Simulation summary

CaNiSi2O6 (C2/c), +2% uniaxial strain along [001], other dimensions held | rigid-ion Morse (force field) | elastic strain energy 3.199 meV/atom | uniaxial tensile stress (negative in compression) 4.520 GPa
ordered Zr0.25Ti0.75O2 (No. 3), -1.6% uniaxial strain along [001] | PBEsol | elastic strain energy 2.038 meV/atom | uniaxial tensile stress (negative in compression) -3.810 GPa
AlLuSc2O6 (No. 187), at 1.5 GPa | r2SCAN | electron band mass 0.59 m0
ZnSb2 (No. 205) | rSCAN | average DOS within approximately ±0.4 eV of the Fermi level 0.489 states/eV per atom
AgNaIBr (No. 160) | PET-MAD-S 1.6 (machine-learned potential) | VRH shear modulus G 9.38 GPa | E_Hill 25.21 GPa | second-order elastic constant C11 40.41 GPa | second-order elastic constant C12 21.99 GPa | second-order elastic constant C13 20.12 GPa | second-order elastic constant C33 38.20 GPa
copper indium diselenide (No. 160), -2.25% biaxial strain in the (10-10) plane | r2SCAN+D3(BJ) | average DOS within approximately ±0.2 eV of the Fermi level 0.096 states/eV per atom
Al4TiLa (No. 191), +1.5% uniaxial strain along [11-20] | r2SCAN+SOC | average DOS within approximately ±0.2 eV of the Fermi level 0.584 states/eV per atom | elastic strain energy 2.078 meV/atom | uniaxial tensile stress (negative in compression) 2.174 GPa
cesium selenide (No. 194), at 0.5 GPa | PBE | volume 42 Å³/atom